Formula & Symmetry & Theory & Result \\
\hline
PbHgAu$_4$S$_4$ & C2 & optB86b-vdW & mean atomic volume 23.4 A^3/atom \\
MoIr3 & P63/mmc & DFT-PBE & mass density 19.07 g/cm3; energy relative to competing phases -176 meV per atom; cohesive energy 7.42 eV per atom; Fermi-level density of states 0.57 per eV per atom \\
ScICl$_3$ & C2/m & r2SCAN+rVV10 & E$_{form}$ -1.96 eV per atom \\
HoTm3O6 & R-3 & DFT-PBE & mass density 8.76 g/cm3; energy relative to competing phases 38 meV per atom \\
Na2NiP2O7 & P-1 & DFT-r2SCAN & maximum atomic magnetic moment μ$_{max}$ 1.71 μB; saturation magnetisation μ_0M_s 0.00 T; E(lowest non-FM order) − E(FM) -1 meV per magnetic atom \\
K$_2$PdF$_4$ (potassium tetrafluoropalladate(II)) & P4/mmm & r2SCAN+rVV10 & mean atomic volume 17.6 A^3/atom \\
AgBr9 & C2 & r2SCAN+rVV10 & mass density 4.63 g/cm3 \\
VMoBr$_6$ & P4$_2$/m & r2SCAN+U+rVV10 & mean atomic volume 30.3 A^3/atom \\
MgBe$_4$CN$_2$ & R-3m & DFT-HSE06 & calculated smallest valence-to-conduction band separation at the same k-point 4.90 eV \\
NiThO$_3$ & Pm-3m & r2SCAN+U & magnetization M 0.00 μ_B/atom \\
LiCuSe & P4$_2$/mmc & DFT-HSE06 & mean atomic volume 16.8 A^3/atom \\
Li$_3$CaF$_5$ & Cmcm & DFT-HSE06 & calculated smallest valence-to-conduction band separation at the same k-point 9.45 eV \\